DFT results

crystal; space group; system; functional; remark; result
MgKH3; Pm-3m, No. 221; +1.5% biaxial (001) strain at constant perpendicular cell length; HSEsol; -; calculated minimum direct energy gap 5.655 eV
Mo3WTaP5; P3m1, No. 156; -2.4% biaxial (10-10) strain at constant perpendicular cell length; optB88-vdW; -; calculated energy band gap 0.00 eV
ordered GaTe0.5Se0.5; P3m1, No. 156; P3m1 ordered phase, 17% dissimilar pairs; PBEsol+D3(BJ); doubtful: it includes the strain energy of another functional's geometry; E_f -0.37 eV per atom
AlNi; Cmcm, No. 63; -; DFT-PBEsol; -; "DOS near E_F (about ±0.2 eV) 0.418 states/eV per atom; average band velocity magnitude at E_F 6.167 10⁵ m/s; ħω_p (directional average) 6.272 eV; orientationally averaged ρλ figure of merit 8.714 10⁻¹⁶ Ω m²"